Calculated properties

GGA-PBEsol run on In5As4Sb (Cm) finished: lattice constant a = 7.563 Å, lattice constant b = 4.367 Å, lattice constant c = 18.03 Å
r2SCAN meta-GGA run on ThCr2Si2-type BaPd2As2 finished: lattice constant a = 4.501 Å, lattice constant c = 10.51 Å; vs expt.: a = 4.486, c = 10.315 Å (high-temperature form, ThCr2Si2 type)
GGA-PBE run on Pt3GeSi (Cmcm), Sn_Ge, 1-in-6 replacement finished: lattice constant a = 3.264 Å, lattice constant b = 12.48 Å, lattice constant c = 7.881 Å, mean distance from the doped site to its 7 nearest neighbours = 2.710 Å, change in volume per atom = 1.283 %
GGA-PBE run on LaLiOS (P4/nmm), Hf_La, 12.5% Hf substitution finished: lattice constant a = 4.000 Å, lattice constant c = 8.692 Å, mean distance from the doped site to its 4 nearest neighbours = 2.056 Å, change in volume per atom = -1.986 %
r2SCAN meta-GGA run on ordered In0.5Al0.5Sb (R3m) finished: lattice constant a = 4.501 Å, lattice constant c = 22.07 Å
GGA-PBEsol run on ordered In0.2Ga0.8Sb (Cm) (remark: doubtful: the k-mesh, or the interpolation on it, may be too coarse) finished: lattice constant a = 7.554 Å, lattice constant b = 4.412 Å, lattice constant c = 18.07 Å
GGA-PBE run on ordered Ge1.5Si1.5N4 (Pm) finished: lattice constant a = 7.866 Å, lattice constant b = 3.014 Å, lattice constant c = 7.896 Å, density = 4.230 g/cm³, mean distance to the nearest neighbour = 1.771 Å, β of the conventional cell = 119.7 °
GGA-PBE run on MnO (manganese oxide) (R-3m), F_O, +4.5% (0001) epitaxial strain, dopant fraction 1/16 finished: lattice constant a = 3.327 Å, lattice constant c = 7.165 Å, mean distance from the doped site to its 6 nearest neighbours = 2.381 Å, change in volume per atom = 0.811 %